According to HSE06 hybrid DFT, a sheet of WS2 (-1% biaxial strain in its plane) has an electron affinity χ of 3.81 eV.